Calculations on Mg2HfZrN4 [P2/m] (-2% biaxial strain in the (001) plane) with HSE06 yield a largest Zr–ligand distance in the first coordination shell of 2.200 Å and a relative change in the (001) interplanar spacing of 0.666 %.
Calculations on VZrTiTe6 [Cm] (biaxial ε_∥ = +0.8%, (001) plane) with r²SCAN+rVV10 yield a largest Zr–ligand distance in the first coordination shell of 2.910 Å and a relative change in the (001) interplanar spacing of -0.359 %.
With r2SCAN, we obtain for NiCoZr2 [Amm2] (-2% [001] uniaxial strain) a largest Zr–ligand distance in the first coordination shell of 2.739 Å and an average transverse strain of 0.907 %.
With HSE06+D3, we obtain for ZrSe3 [P21/m] (+1.6% [001] uniaxial strain) a largest Zr–ligand distance in the first coordination shell of 2.870 Å and an average transverse strain of -0.198 %.
With r2SCAN, we obtain for Zr4MoHfN6 [Pm] (+1.2% [001] uniaxial strain) a largest Zr–ligand distance in the first coordination shell of 2.367 Å and an average transverse strain of -0.375 %.
Calculations on Zr2CoGe [P21/m] (+1% biaxial strain in the (010) plane) with r2SCAN yield a largest Zr–ligand distance in the first coordination shell of 3.076 Å and a relative change in the (010) interplanar spacing of -1.110 %.
With r2SCAN, we obtain for Zr2Si [Pnma] (biaxial ε_∥ = +1.2%, (001) plane) a largest Zr–ligand distance in the first coordination shell of 3.283 Å and a relative change in the (001) interplanar spacing of -0.882 %.
Calculations on Zr2Sn3Se10 [C2/m] (+0.8% uniaxial strain along [010]) with r²SCAN+D3(BJ) yield a largest Zr–ligand distance in the first coordination shell of 2.773 Å and an average transverse strain of -0.197 %.
With r2SCAN, we obtain for NiZr2S4 [Cm] (-1.5% [010] uniaxial strain) a largest Zr–ligand distance in the first coordination shell of 2.947 Å and an average transverse strain of 0.358 %.
With r²SCAN+rVV10, we obtain for Ge2ZrF8 [C2/m] (-0.5% uniaxial strain along [010]) a largest Zr–ligand distance in the first coordination shell of 2.035 Å and an average transverse strain of 0.091 %.
Calculations on ZrMgLiNaSe4 [P2/m] (-0.5% [100] uniaxial strain) with HSE06 yield a largest Zr–ligand distance in the first coordination shell of 2.725 Å and an average transverse strain of 0.114 %.
With r2SCAN, we obtain for Ti2ZrBa3O9 [Amm2] (at p = 12 GPa) a largest Zr–ligand distance in the first coordination shell of 2.071 Å and a ΔV/V of -5.903 %.
Calculations on Pt4Zr2HfGe4 [Immm] (at p = 2 GPa) with r2SCAN yield a largest Zr–ligand distance in the first coordination shell of 3.249 Å and a ΔV/V of -1.081 %.
With HSE06+D3, we obtain for ZrS3 [P21/m] (-2.25% [001] uniaxial strain) a largest Zr–ligand distance in the first coordination shell of 2.714 Å and an average transverse strain of 0.201 %.
With r2SCAN, we obtain for WCrZr10 [P-1] (+1.6% biaxial strain parallel to (001), zero out-of-plane strain) (remark: doubtful: the result may have an error that comes from the set-up or the analysis) a largest Zr–ligand distance in the first coordination shell of 3.728 Å.
With r2SCAN, we obtain for Co2Zr2HfSc2 [P1] (-2% [100] uniaxial strain) a largest Zr–ligand distance in the first coordination shell of 2.811 Å and an average transverse strain of 0.676 %.
With r²SCAN+rVV10, we obtain for TiWZr2Te8 [C2/m] (biaxial ε_∥ = -4.5%, (100) plane) a largest Zr–ligand distance in the first coordination shell of 2.868 Å and a relative change in the (100) interplanar spacing of 3.853 %.